Li2PbGeSe4 (space group Cm) by r²SCAN shifted to the HSE06 gap+SOC -> calculated onset above band gap 0.18 eV, onset of direct absorption at 10 per μm 2.53 eV, direct absorption at 589 nm 3.1 per μm, efficiency of an ideal solar cell 0.5 μm thick by direct absorption 19.6 %
Ba2TeS (space group P63/mmc) by r²SCAN+rVV10 shifted to the HSE06 gap -> calculated onset above band gap 0.39 eV, onset of direct absorption at 10 per μm 3.20 eV, direct absorption at 589 nm 0.00 per μm, efficiency of an ideal solar cell 0.5 μm thick by direct absorption 7.2 %
Mn6O5F7 (space group P1) by r²SCAN+U shifted to the HSE06 gap -> calculated onset above band gap 0.20 eV, onset of direct absorption at 10 per μm 2.49 eV, direct absorption at 589 nm 0.45 per μm, efficiency of an ideal solar cell 0.5 μm thick by direct absorption 17.8 %
K3BiAs6Se12 (space group P-3) by r²SCAN+rVV10 shifted to the HSE06 gap -> calculated onset above band gap 0.17 eV, onset of direct absorption at 10 per μm 2.74 eV, direct absorption at 589 nm 0.21 per μm, efficiency of an ideal solar cell 0.5 μm thick by direct absorption 17.4 %
Ta2Pt3Se8 (space group Pbam) by r²SCAN shifted to the HSE06 gap -> calculated onset above band gap 0.20 eV, onset of direct absorption at 10 per μm 1.77 eV, direct absorption at 589 nm 28 per μm, efficiency of an ideal solar cell 0.5 μm thick by direct absorption 27.2 %
CsYPuI6 (space group P312) by r²SCAN+rVV10 shifted to the HSE06 gap -> calculated onset above band gap 0.03 eV, onset of direct absorption at 10 per μm 1.52 eV, direct absorption at 589 nm 3.6 per μm, efficiency of an ideal solar cell 0.5 μm thick by direct absorption 25.6 %
Fe14O15 (space group P-1) by r²SCAN+U shifted to the HSE06 gap -> calculated onset above band gap 0.01 eV, onset of direct absorption at 10 per μm 1.95 eV, direct absorption at 589 nm 7.9 per μm, efficiency of an ideal solar cell 0.5 μm thick by direct absorption 20.8 %
BaSrCa2Sb2O (space group I4mm) by r²SCAN+rVV10 shifted to the HSE06 gap -> calculated onset above band gap 0.02 eV, onset of direct absorption at 10 per μm 2.60 eV, direct absorption at 589 nm 6.6 per μm, efficiency of an ideal solar cell 0.5 μm thick by direct absorption 32.1 %